DFT results

1. Ni4YP2 (P42/mnm, #136), (001) face, 8.9-Å-thick slab: SevenNet-l3i5 (machine-learned potential) γ_surf 1.56 J/m^2